DFT results

When unstrained NiPtF6 (LiSbF6 type, R-3) is measured, the saturation moment per atom is 0.136 μB (4.2 K, magnetization vs 1/H). When NiPtF6 (R-3, no. 148) (+0.75% (10-10) biaxial strain) is calculated with r²SCAN, the net spin moment is 0.25 μB/atom.